First-principles data

Task: estimate the HSE result for a Si dangling bond (backed by three O) near the interface of SiO2 on Si(001) (model 3) (3.6 Å into the amorphous SiO2 from interface 2, total charge 0, reaction: Si• + H2O → Si-OH + H) (remark: one path at one site in one model; the bonds that change differ from those named; the products have a lower arrangement; not checked against measurements).
Answer: backward barrier 0.85 eV

Q: What does HSE06-D3(BJ)//r²SCAN+rVV10 give for the etch step (*Si)SiH3 + *Ge-H → *Si-*Ge + SiH4(g) (SiH4 leaving, with a neighbour's H; once the site has reacted with 2 H2) on H-terminated Si₀.₅Ge₀.₅(100)-(2×1) with one H per dimer atom (Si site with initial bond lengths Si–H 1.48, 1.49, 1.49 Å and Si–Si 2.35 Å, 2.35 Å bond cleaved, 1.22 nm² cell) (remark: r2SCAN+rVV10 missed its lab check on barriers; a lower path may exist; may include the relief of strain in an etched pit; one random arrangement of the alloy)?
A: The activation energy of the reverse reaction starting from the adsorbed products is 0.28 eV.